formula, symmetry, theory, hole mass (harmonic mean over directions) [m_e], largest spin moment on one atom [μB]
MnO6SrTe, P312, SCAN+rVV10, 2.704, 2.712